DFT results

| compound | symmetry | theory | density of states N(E) averaged over approximately E$_F$ ± 0.4 eV [states/eV per atom] |
|---|---|---|---|
| In$_2$Pt$_8$As | P4/mmm, #123 | PBEsol | 0.462 |